Computed values

The (10-2) surface of Ta6W3Re (P21/m) was studied in the study of adsorption in HSE06 (starting from r2SCAN's structures), where its DFT-HSE06 adsorption energy of atomic oxygen equals -2.505 eV.
Within the study of adsorption in HSE06 (starting from r2SCAN's structures), the B20 RuGe(110) surface (P213, cubic) is found to have a DFT-HSE06 adsorption energy of atomic oxygen of 0.14 eV, a DFT-HSE06 adsorption energy of atomic sulfur of -2.09 eV and a ΔΔE_ads(O − S) from HSE06 hybrid DFT of 2.23 eV.